compound & case & method & remark & mean length of the bonds involved in the stretch [Å] & Cartesian spring constant between the bonded atoms along the internuclear axis [eV/Å²] \\
\hline
α-cristobalite SiO2(101) with 4.9 single silanols per nm² & band of the symmetric Si-C stretch of CH3 bonded to Si (one mode per cell) at the reacting site after the step O-H* + SiMe3(NEt2) → O-SiMe2(NEt2)* + CH4, 1.6 nm² cell & r2SCAN+rVV10 & the product may have lower forms & 1.854 & 15.6 \\